Computed values

hafnium oxide (HfO2) [Pca21, orthorhombic], palladium dopant on a hafnium site (PdHf) by HSE06 -> zero-phonon line for electron capture in charge state -1 3.25 eV, lattice relaxation energy for electron capture by the -1 charge state 1.36 eV, mean phonon energy ħω for electron capture at q = -1 73 meV, S (Huang–Rhys, lower bound) for e⁻ capture at q = -1 18.6, classical barrier height E_b for radiationless electron capture at defect charge -1 0.65 eV, photoluminescence peak energy for radiative recombination of a conduction-band electron with the defect in charge state -1 1.89 eV
a-InGaZnO4, O atom (bonded to 2 In, 1 Ga and 1 Zn; to 1 In, 1 Ga and 1 Zn without the defect; 2.60 Å from the defect) at an O vacancy holding two H (charge +2; as one H on metal and a hydroxyl; the missing O was bonded to 3 In and 1 Zn; nearest metals In at 2.0 Å, In at 2.3 Å, In at 2.4 Å, Zn at 2.4 Å and Zn at 3.0 Å) by r²SCAN (remark: such values missed their lab check; a learned potential made the glass; the sign means little, as η is near 1) -> nuclear quadrupole coupling constant C_Q of ¹⁷O -2.47 MHz, quadrupolar asymmetry 0.95
(2×2) phase of fcc-site O on Ir(111) at 1/4 ML coverage, N atom (in C6H14NSi; bonded to 2 C and Si) of reacted SiH3(NiPr2) (split into C6H14NSi (on Ir and O), 2 × H (on Ir) and OH (with O from the slab, with no bond to the surface)), areal coverage of 0.98 per square nanometer by r2SCAN+rVV10 (remark: other products may be lower) -> shortest N–C bond 1.48 Å, length of the longest nitrogen–carbon bond 1.49 Å, N-Si bond distance 1.70 Å, perpendicular height above the outermost heavy atom of the adsorbate-free substrate 2.1 Å
non-crystalline Si3N4 with 4.3 surface NH2 and 4.3 surface NH per square nanometer, reaction N-H* + Hf(NMe2)4 → N-Hf(NMe2)3* + HNMe2 (Hf(NMe2)4 = tetrakis(dimethylamido)hafnium) at a full inhibitor layer of butanoic acid (bound by nPrCOOH + NH2* → C4H7O2* + NH3; 4.3 per nm²), 1.16 nm² supercell, gas pressure 10 Pa by transition-state theory on rev-vdW-DF2//r2SCAN+rVV10 (remark: not checked against measurements; from a constrained structure, not a true saddle; its edge-sharing tetrahedra may be unusually reactive; one patch of a glass that a learned potential made; the slab has a lower form; with estimated vibrations) -> base-10 logarithm of the unimolecular rate constant from the adsorbed state in s⁻¹ at 250 °C -41.1
reaction Ru(chd)(CO)3* → Ru(CO)3* + chd* on Ru(0001) precovered with 5.0 O per nm², 1.59 nm² cell, chd: 1,3-cyclohexadiene by optB88-vdW//rev-vdW-DF2 (remark: the same calculation in rev-vdW-DF2 missed its lab check on clean surfaces' barriers; the path may rise further; only an estimate, as no saddle converged) -> activation energy (E_a) relative to the adsorbed reactant state 2.70 eV
an isolated pair of neutral Cl and Xe atoms, lowest electronic state found, positive if the Xe end is positive by scalar-relativistic r2SCAN -> dipole moment at a separation of 1.2 Å -0.67 D, dipole moment at a separation of 1.3 Å 0.27 D, dipole moment at a separation of 1.4 Å 0.45 D, dipole moment at a separation of 1.5 Å 0.56 D, dipole moment at a separation of 1.6 Å 0.09 D, dipole moment at a separation of 1.8 Å -0.35 D
monoclinic ZrO2 [P21/c], F on O's site next to Ge on Zr's site, charge +1, on the O site with 3 Zr at 2.05 to 2.16 Å, atom: Ge with 5 O at 1.83 to 1.93 Å and 1 F at 2.39 Å, part of the defect by PBEsol ΔSCF on r2SCAN geometries (remark: such values missed their lab check) -> ΔE_B(Ge 2p) relative to Ge_Zr (q = 0) 0.41 eV
bare W(110), ordered monolayer of the phosphonic acid C6H7O3P (R-PO(OH)2 → RPO3H* + ½ H2, R = phenyl), 4.04 molecules per nm², 2 per cell by optB88-vdW on rev-vdW-DF2 geometries (remark: not checked against measurements; noisy by about 0.05 eV) -> Φ_bare 5.07 eV
the gas-phase reaction Al(acac)I2 → AlI2 + acac, acac: acetylacetonate by a collision-limit estimate on CCSD(T)//PBE0-D3(BJ) with Lindemann falloff (remark: not checked against measurements) -> common logarithm of an upper bound to k in s⁻¹ at 300 °C, N2 bath gas at 100 Pa -30.2
Si-I, substitutional beryllium impurity (BeSi), q = -2 by r²SCAN (remark: such values missed their lab check; one k-point can split like atoms by about 0.3 eV; the frozen core may make Si's shifts 10 to 20% too large) -> average change in silicon 2p binding energy from its perfect-crystal value for 4 atoms 2.2 Å from the defect center (initial-state approximation) -1.23 eV, average change in silicon 2p binding energy from its perfect-crystal value for 12 atoms 3.8 Å from the defect center (initial-state approximation) -0.65 eV
clean (100) surface of TiN, reaction Ru(EtCp)(dmpd) → Ru(dmpd)* + EtCp* (Ru(EtCp)(dmpd) = (2,4-dimethylpentadienyl)(ethylcyclopentadienyl)ruthenium) at a full inhibitor layer of butylphosphonic acid (bound by BuPO3H2 → PC4H10O3* + ½ H2; 5.6 per nm²), less one molecule per cell,, 1.78 nm² supercell, gas pressure 10 Pa by transition-state theory on optB88-vdW//r2SCAN+rVV10 (remark: not checked against measurements; a surface atom is drawn up, over an unknown barrier; from a constrained structure, not a true saddle; its electronic state is in doubt; the top may be a constrained point on the way into the layer; with estimated vibrations) -> base-10 logarithm of the unimolecular rate constant from the adsorbed state in s⁻¹ at 250 °C -67.8
α-cristobalite SiO2(101) with 4.9 single silanols per nm², reaction O-Zr(NMe2)3* → O-Zr(NMe2)(NMeCH2)* + HNMe2 (hydrogen transfer between ligands; following O-H* + Zr(NMe2)4 → O-Zr(NMe2)3* + HNMe2; the grafted Zr is bonded to one O and one OH of the surface), 1.63 nm² cell by transition-state theory on rev-vdW-DF2//r2SCAN+rVV10 (remark: not checked against measurements; a lower path may exist) -> log10[k(100 °C)/s⁻¹] -3.6, log10[k(200 °C)/s⁻¹] -0.3, log10[k(300 °C)/s⁻¹] 1.9, log10[k(400 °C)/s⁻¹] 3.5
Langmuir–Hinshelwood step H* + TiF2* → TiF* + HF* over silicon-terminated C49-TiSi2(021) (a < c < b cell) by harmonic transition-state theory on optB88-vdW//rev-vdW-DF2 (remark: the same calculation in rev-vdW-DF2 missed its lab check on barriers; the saddle is only one stage's, and another may be higher; DFT didn't follow the whole path) -> lg(k_rev/s⁻¹) at 300 °C, site-normalised, unit coverages 10.5
monoclinic ZrO2, space group P21/c, doped with gadolinium (6.25% of cation sites) and containing 1.56% compensating oxygen vacancies, epitaxial constraint: polar phase (001), biaxial strain +2%, orientation of lowest energy for this phase, 1 SQS, Zr30Gd2O63 by r2SCAN+rVV10 -> cell volume normalised by the number of cation sites 35.73 Å^3, in-plane film stress, averaged over the two in-plane directions (tensile > 0) 0.0 GPa
amorphous In-Ga-Zn oxide (In:Ga:Zn = 1:1:4), Zn atom (neighbours O at 1.93, 1.97 and 2.00 Å; H at 1.65 Å; nearest metal Zn at 2.94 Å; 1.65 Å from the defect) at an O vacancy holding one H (charge -1; as H on metal; the missing O was bonded to 4 Zn; nearest metals Zn at 1.9 Å, Zn at 2.1 Å, Zn at 2.1 Å, Zn at 2.8 Å and Zn at 3.0 Å) by LAK ΔSCF on r2SCAN geometries (remark: not checked against measurements; a learned potential made the glass; it may ionize in a larger cell; metals trap two of the electrons, and in HSE06 such forms are almost never as stable as charge +1; without the cell's charged background, about 0.2 eV higher per unit of positive charge) -> Zn 2p binding energy relative to the average for zinc in the defect-free film 0.04 eV
NH2N(ads) → NHN(ads) + H(ads) on the Rh(111) surface by harmonic transition-state theory on rev-vdW-DF2 (remark: this method missed its lab check on barriers) -> log10(k_f/s⁻¹) at 200 °C 2.0, log10(k_f/s⁻¹) at 300 °C 3.9, log10(k_f/s⁻¹) at 400 °C 5.3, lg(k_rev/s⁻¹) at 300 °C, site-normalised, unit coverages 4.2
HfSiO4 film on the Si(001) substrate, Si atom (bonded to 4 O at 1.60 to 1.63 Å; 7.6 Å into the amorphous HfSiO4 from the interface) in a stack by HSE06 (remark: one small model of the interface) -> IAO partial charge on Si in the ground state 1.79 e
gas-phase silylation reaction Ti(N(CH3)2)4 + SiH4 → Ti(N(CH3)2)3(SiH3) + HN(CH3)2 by ωB97M-V//ωB97X-D3(BJ) (remark: not checked against measurements) -> ΔH of reaction at 298 K 79.3 kJ mol⁻¹, Gibbs free energy of reaction at 100 °C and 1 bar 68.4 kJ mol⁻¹, Gibbs free energy of reaction at 200 °C and 1 bar 64.8 kJ mol⁻¹, Gibbs free energy of reaction at 300 °C and 1 bar 61.1 kJ mol⁻¹, Gibbs free energy of reaction at 400 °C and 1 bar 57.4 kJ mol⁻¹
complex formation equilibrium NH3 + [Ni(NH3)3(H2O)3]²⁺ ⇌ [Ni(NH3)4(H2O)2]²⁺ + H2O in aqueous medium by PBE0-D3(BJ)/SMD//B3LYP-D4 with no outer waters (remark: the same calculation in ωB97M-V/SMD missed its lab check; the method's mean absolute error on like measurements is 8.8 log units) -> log K for binding at 25 °C 4.4
D022 VNi3, crystal structure from r2SCAN by LAK -> ρ₀λ product along a (constant mean free path approximation) 13.0 ×10⁻¹⁶ Ω m², resistivity–mean free path product for transport along c, constant-λ approximation 11.3 ×10⁻¹⁶ Ω m², constant-mean-free-path ρλ (harmonic mean over the three principal axes) 12.4 ×10⁻¹⁶ Ω m²
Zr-Cu-Ag compound ZrCu4Ag [F-43m, cubic], crystal structure from r2SCAN by PBEsol + Boltzmann transport with a constant relaxation time (remark: the same calculation in r2SCAN missed its lab check on Hall coefficients for a constant mean free path; the mean Hall coefficient's sign depends on the scattering that is assumed) -> normal Hall coefficient at 295 K (low field, negative for n-type conduction) -0.351 ×10⁻¹⁰ m³/C
amorphous In-Zn-O with In:Zn = 1:1, O atom (bonded to 2 In and 2 Zn at 1.95 to 2.19 Å), undefected host, quenched structure no. 4 by LAK on r2SCAN geometries (remark: such values missed their lab check; a learned potential made the glass) -> nuclear quadrupole coupling constant C_Q of ¹⁷O -2.63 MHz
MoI4 surface species on tetragonal MoSi2(110) with Mo and Si in the outermost layer by r2SCAN+rVV10//rev-vdW-DF2 (remark: the same calculation in rev-vdW-DF2 missed its lab check on binding energies) -> free energy of adsorption with harmonic vibrational contributions at 200 °C and 10 Pa -4.58 eV, free energy of adsorption with harmonic vibrational contributions at 300 °C and 10 Pa -4.28 eV, free energy of adsorption with harmonic vibrational contributions at 400 °C and 10 Pa -3.97 eV
short-circuited W(110)/Hf0.5Zr0.5O2(001)/W(110) capacitor with a polar Pca2_1 film, 8 cation planes thick, ordered alloy, bcc W strained to fit the film, abrupt single-domain model, polarization counted from cubic fluorite, with 1/2 O added for each outermost cation at its top interface, polarized toward the top interface, at the interface that the polarization points toward by r2SCAN+rVV10 (remark: not checked against measurements) -> density of atomic contacts across the interface between film-side Hf and electrode-side W 13.9 per nm², minimum d(Hf–W) across the interface (film Hf, electrode W) 2.91 Å, average Hf(film)–W(electrode) bond length 3.38 Å